Q: What does PBE give for Na4TaO4Cl (C2/c)?
A: The formation energy is -2.15 eV per atom.

Task: estimate the PBE result for ThCr2Si2-type LaCo2P2 (I4/mmm).
Answer: formation energy -1.01 eV per atom

Q: What does r²SCAN give for K2Si3S7 (P1)?
A: The formation energy is -1.03 eV per atom.

Task: estimate the r²SCAN+U result for MnVF6 (Imma).
Answer: formation energy -2.98 eV per atom

Task: estimate the r²SCAN result for Re5OsC2 (P-3m1).
Answer: formation energy 0.00 eV per atom

Task: estimate the r²SCAN+rVV10 result for CsVTe2 (P4_222).
Answer: formation energy -0.80 eV per atom

Q: What does r²SCAN give for USeS (P-62m)?
A: The formation energy is -1.70 eV per atom.

Q: What does r²SCAN give for Na2Cu5S5 (P3m1)?
A: The formation energy is -0.55 eV per atom.

Q: What does rev-vdW-DF2 give for Lu3TlAs2S2 (R-3m)?
A: The formation energy is -1.50 eV per atom.

Q: What does vdW-DF-cx give for LiPb2NbO5 (P4mm)?
A: The formation energy is -1.95 eV per atom.

Task: estimate the r²SCAN result for FePd6Al (Fm-3m).
Answer: formation energy -0.38 eV per atom

Task: estimate the HSEsol result for Li3LuO3 (P21/c).
Answer: formation energy -2.59 eV per atom